| Crystal | Symmetry | Case | Method | Remark | Calculated direct band gap [eV] |
|---|---|---|---|---|---|
| rock-salt MnS | - | at the r2SCAN geometry | HISS | - | 4.20 |
| SnP₂S₆ | R3 | - | BLYP | it relaxed far from the starting structure | 1.22 |